DFT results

With harmonic transition-state theory on RPBE//rev-vdW-DF2, we obtain for C2H6* → C2H5* + H* on Al/Ir-terminated IrAl(110) a log10 of the reverse rate coefficient in s⁻¹ per surface site at 300 °C, for unit coverages of the reacting species of 6.8 and a log₁₀ of the surface reaction probability per collision from the gas phase at 300 °C of -10.8.
Calculations on free-standing monolayer GeS (puckered) with dielectric-dependent range-separated hybrid r²SCAN (remark: such values missed their lab check) yield an EV relative to E_vac of -6.14 eV.
With r²SCAN+rVV10, we obtain for SiH2I2 adsorbed on pristine (100) surface of TiN (1.16 nm² periodic slab model) an adsorption-induced change in cell dipole moment, positive with the positive end outward of -1.14 e Å, a ΔWF upon adsorption of 1.75 eV, a vibrational zero-point term in the adsorption energy of -0.03 eV and a ΔS_ads (harmonic, 250 °C, 1 bar) of -165 J/(mol K).
With transition-state theory on r²SCAN+rVV10, we obtain for a single Co adatom on one layer of pseudomorphic Pd on Ru(0001) (remark: not checked against measurements; the added element's arrangement is assumed; only a scale, as the barrier is under 3 kT) a hopping rate per path in the easiest direction at 25 °C of 1.7e+11 s⁻¹, a hopping rate per path in the easiest direction at 100 °C of 2.8e+11 s⁻¹, a hopping rate per path in the easiest direction at 250 °C of 5e+11 s⁻¹ and a hopping rate per path in the easiest direction at 400 °C of 6.8e+11 s⁻¹.
Calculations on molybdenum at an interstitial site (Mo_i) in alpha-gallium(III) oxide (space group R-3c) with r²SCAN with HSE06 band edges (remark: a lower state may be missing; less sure for a partly filled d or f shell; an unsure finite-size correction; the host's gap may be too narrow; the guest may have taken a host atom's site) yield a (+3/+2) thermodynamic transition level above the valence band edge of 3.47 eV and a (+3/+2) thermodynamic transition level below the conduction band edge of 1.17 eV.
With r²SCAN+rVV10, we obtain for an unsupported 6-cation-layer slab model of the rutile (P42/mnm) SnO2 (100) surface (before adsorption) (remark: not checked against measurements) a cation-plane spacing d(1–2), numbered from the outermost plane, mean of top and bottom of 2.404 Å, a cation-plane spacing d(2–3), numbered from the outermost plane, mean of top and bottom of 2.380 Å and a cation-plane spacing d(3–4), numbered from the outermost plane, mean of top and bottom of 2.382 Å.
Calculations on the ionization of [Ag(OH)(H2O)] in water to its conjugate base [Ag(OH)2]⁻ and H⁺ with PBE0-D3(BJ)/SMD//B3LYP-D4 with no outer waters and a literature proton hydration energy (remark: the same calculation in ωB97M-V/SMD missed its lab check; the method's mean absolute error on like measurements is 4.1 log units) yield an acidity constant pK_a at 25 °C of 13.4.
With r2SCAN meta-GGA, we obtain for Pca2₁ ZrO2 with 6.25% Er on cation sites, compensated by vacancies on 1.56% of O sites ((001) layer strained biaxially by +2%, random alloy modelled by a single Zr30Er2O63 SQS, no domain walls, long axis as 1 and polarization direction as 3, fluorite taken as the nonpolar reference) (remark: not checked against measurements) an elastic tensor component C11 of 209 GPa, an elastic tensor component C22 of 342 GPa, an elastic tensor component C33 of 339 GPa, an elastic tensor component C23 of 105 GPa, an elastic tensor component C13 of 62 GPa and an elastic tensor component C12 of 60 GPa.
Calculations on an isolated Ca⁰–Se⁰ atom pair (lowest-lying state found, measured from the free-atom dissociation limit) with scalar-relativistic CCSD(T) (remark: not checked against measurements; less sure, as one determinant describes the pair poorly) yield an E_int at R = 1.3 Å of 35.90 eV.
With r²SCAN+rVV10, we obtain for an inhibitor layer of butanethiol (bound by BuSH + NH2* → C4H9S* + NH3) on a-Si3N4 with an areal density of 4.3 per nm² for NH2 and 4.3 per nm² for NH (1.16 nm² supercell, coverage of 0.9 molecules/nm²) (remark: one patch of a glass that a learned potential made; the slab has a lower form; this layer may not form) a mean sulfur-silicon bond length to the surface of 2.15 Å, a mean Bader charge summed over the atoms of a molecule's largest adsorbed fragment of -0.73 e and a change in the cell's dipole moment from the uninhibited surface (positive if its positive end points outward) of -0.18 e Å.
Calculations on a Ga atom (with a share of the trapped electrons; neighbours O at 1.88, 1.90, 2.05 and 2.16 Å; nearest metal Zn at 2.91 Å; 1.86 Å from the defect) at an O vacancy (charge 0; the missing O was bonded to 1 In, 1 Ga and 1 Zn; nearest metals Zn at 1.6 Å, Ga at 1.9 Å, In at 1.9 Å, Ga at 2.6 Å and Ga at 3.0 Å) in am-InGaZnO4 with r²SCAN ΔSCF (remark: not checked against measurements; a learned potential made the glass) yield a ΔEB(Ga 2p) with respect to the pristine-film Ga average of -0.53 eV.
With scalar-relativistic ωB97M-V, we obtain for an isolated pair of neutral H and Nb atoms (lowest electronic state found, head-on collision, by centre-of-mass energy) (remark: not checked against measurements) a minimum interatomic separation R_min in a collision at 1000 eV of 0.1829 Å and a minimum interatomic separation R_min in a collision at 3000 eV of 0.0973 Å.
With ωB97M-V//ωB97X-D3(BJ), we obtain for the dissociative (e,2e) ionization of gas-phase Zn(OH)2 to OH⁺ and neutral Zn(OH) (remark: not checked against measurements) a thermodynamic threshold energy at 0 K of 17.17 eV.
With transition-state theory on optB88-vdW//r²SCAN+rVV10, we obtain for the reaction HfCp(NMe2)3 → C11H22HfN3* + H* (by C-H scission; HfCp(NMe2)3 = (cyclopentadienyl)tris(dimethylamido)hafnium) at a full inhibitor layer of ethanol (bound by EtOH → C2H5O* + ½ H2; 6.7 per nm²) on W (110), bare (surface cell area 1.48 nm², p = 10 Pa) (remark: not checked against measurements; a product has no bond to the surface, and might desorb; an unconfirmed saddle; assumes that the H is carried off; with estimated vibrations) a log₁₀ of the net reaction rate per surface site (s⁻¹) at 150 °C, side reactions ignored of -24.4, a log₁₀ of the net reaction rate per surface site (s⁻¹) at 250 °C, side reactions ignored of -21.1 and a log₁₀ of the net reaction rate per surface site (s⁻¹) at 350 °C, side reactions ignored of -18.8.
With RPBE//rev-vdW-DF2, we obtain for CH3CCH(ads) → CH3CC(ads) + H(ads) on Al-terminated Al3Ti(110) (remark: not checked against measurements) a ΔE of reaction with adsorbates at infinite separation of 0.64 eV.
With DFT (PBEsol), we obtain for cobalt hopping between interstitial positions in ordered Hf0.5Zr0.5O2 (space group Pc) (an ordered alloy, path: the lowest for long-range travel along one line, charge +3) (remark: a change of spin could lower the barrier; a rival form or path lies close; not checked against measurements) a volume of migration, defined as +∂Em/∂p of 0.1 Å³.
With ωB97M-V with measured sublimation enthalpies and rev-vdW-DF2's formation energy of the solid, we obtain for the reaction 3 Ir(CH2CHCH2)3(g) + 5 SiH4(g) → Ir3Si5(s) + 9 CH3CHCH2(g) + 11/2 H2(g) (remark: this method missed its lab check) a ΔH_rxn(298 K) of -11.82 eV.
Calculations on Ta(NtBu)(NEt2)3 adsorbed on hydroxylated monoclinic HfO2(-111), with 2.3 terminal OH, 2.3 bridging OH and 2.3 H2O per nm² (adsorbed without dissociation, 0.57/nm²) with r²SCAN+rVV10 yield a deformation energy of the substrate of 0.33 eV, a molecular deformation energy on adsorption of 0.20 eV, an adsorbate-surface interaction energy E_int at the adsorbed geometry of -1.86 eV and a nonlocal vdW term of the adsorption energy of -0.93 eV.
With HISS, we obtain for missing O atom with H added, near the boundary of amorphous Al2O3 on amorphous InGaZnO4 (0.7 Å into the a-InGaZnO4 from interface 2) (remark: one site in one model; a lower structure may be missing; not checked against measurements) an Eb(H) at EF = EC of a-InGaZnO4 (vs. free H atom, Eb > 0 means bound) of 3.01 eV.
Calculations on the gas-phase dissociation AlMe2(nBu)⁺ → AlMe(nBu) + CH3⁺ with ωB97M-V//ωB97X-D3(BJ) (remark: not checked against measurements) yield an energy change on dissociation at 0 K of 5.27 eV.
Calculations on the reaction PH2(tBu) → PH2* + tBu* (PH2(tBu) = (tert-butyl)phosphine) on bare Si0.5Ge0.5(100) in the p(2×2) buckled-dimer reconstruction (1.22 nm² periodic slab model) with r²SCAN+rVV10 (remark: one random arrangement of the alloy) yield a P–Ge bond length of the newly formed bond in the product of 2.36 Å and a C–Si bond length of the newly formed bond in the product of 1.93 Å.
Calculations on the gas-phase ion-pair formation e⁻ + ZrCpMe3 → ZrMe3⁺ + Cp⁻ + e⁻ with ωB97M-V//ωB97X-D3(BJ) (remark: not checked against measurements) yield a thermodynamic threshold energy at 0 K of 8.99 eV.
With r²SCAN+rVV10, we obtain for an inhibitor layer of FC6H4NH2 (bound by FC6H4NH2 → C6H5NF* + H*, opening a bond of the surface) on methylated a-SiO2 slab modeling SiOCH, bearing 2.8 Si-CH3 groups and 1.4 OH groups per nm² (1.45 nm² supercell, coverage of 0.7 molecules/nm²) (remark: one patch of a glass that a learned potential made; the slab may have a lower form; this layer may not form) a HOMO level of the slab relative to vacuum of -5.46 eV and an energy of the slab's lowest empty electronic level with the vacuum level at zero of -1.61 eV.
With scalar-relativistic MP2, we obtain for an isolated Sb⁰–Pb⁰ atom pair (lowest electronic state found, head-on collision, vs. center-of-mass energy) (remark: not checked against measurements) a minimum interatomic separation R_min in a collision at 300 eV of 1.045 Å.